Simulation summary

| crystal | space group | system | functional | remark | result |
|---|---|---|---|---|---|
| rhombohedral Rb<sub>3</sub>CuO<sub>2</sub> | R-3c, rhombohedral | +1.5% [0001]/[11-20] shear strain | DFT-PBE | doubtful | τ<sub>shear</sub> 0.140 GPa |
| orthorhombic Cs<sub>3</sub>Mn<sub>2</sub>O<sub>4</sub> | Fddd, orthorhombic | - | PBE+U | - | formation enthalpy -1.6 eV atom⁻¹ |
| tetragonal NiCoAl<sub>2</sub> | P4/mmm, tetragonal | - | SCAN | doubtful: it includes the strain energy of another functional's geometry | formation enthalpy -0.7 eV atom⁻¹ |
| monoclinic MgAlSe<sub>2</sub>I | P2/m, monoclinic | +1.8% [001]/[010] shear strain | DFT-PBEsol | - | strain energy E<sub>s</sub> 0.309 meV/atom; τ<sub>shear</sub> 0.204 GPa |